Calculated properties

SiO2 on Si0.5Ge0.5(001) strained to the silicon lattice, Si dangling bond (backed by two Si and one Ge, a centre of the Pb family) near the interface, 0.9 Å into the Si0.5Ge0.5 from interface 1 by DFT-HSE06 (remark: one site in one model; this method failed its lab check on Si and SiC) -> ε(0/-1) − E_VBM, Si0.5Ge0.5 0.30 eV
interstitial H near the interface of Si0.5Ge0.5 on Si(001) with the Si0.5Ge0.5 coherently strained, 1.4 Å into the Si from interface 1, bonded to 2 Si at charge +1, bonded to 1 Si at charge -1 by TASK (remark: one site in one model; one charge is only metastable; the same calculation in HSE06 missed its lab check) -> ε(0/-1) − E_VBM, Si0.5Ge0.5 -0.09 eV
interstitial H near the interface of HfO2/SiO2 on Si0.5Ge0.5(001) strained to Si, 6.7 Å into the Si0.5Ge0.5 from interface 1, the upper (001) face of Si0.5Ge0.5 against SiO2, bonded to 1 Ge + 1 Si at charge +1, bonded to 1 Si at charge -1 by DFT-HSE06 (remark: one site in one model; one charge is only metastable; this method missed its lab check) -> ε(0/-1) − E_VBM, Si0.5Ge0.5 -0.02 eV, depth of the (0/-1) level below the Si0.5Ge0.5 conduction band minimum 0.75 eV, Et − Ev (0/-1), a-SiO2 4.49 eV, conduction band minimum of amorphous SiO2 minus the (0/-1) charge transition level 2.98 eV, Et − Ev (0/-1), a-HfO2 3.71 eV, conduction band minimum of amorphous HfO2 minus the (0/-1) charge transition level 1.84 eV